DFT results

When ordered Zn0.75Cd0.25S0.25Se0.5Te0.25 (Pm) is calculated with PBEsol+D3(BJ), the hole mass (harmonic mean over directions) is 0.183 m_e. We ran TASK on Ba4LiCu2AgAs4 (Cm) and found that its hole mass (harmonic mean over directions) is 0.456 m_e. When Rb2AgRhCl6 (Fm-3m) is calculated with r2SCAN, the hole mass (harmonic mean over directions) is 2.686 m_e. When Sb2OS2 (Cmc21) is calculated with WC (remark: doubtful: it relaxed to a cell whose proportions differ from the given one's by over 8%), the hole mass (harmonic mean over directions) is 0.372 m_e, the shear modulus (Hill average) is 22.02 GPa, the Young's modulus (Hill average) is 58.02 GPa, the Poisson's ratio (Hill average) is 0.318 and the longitudinal speed of sound in a polycrystal is 4.001 km/s.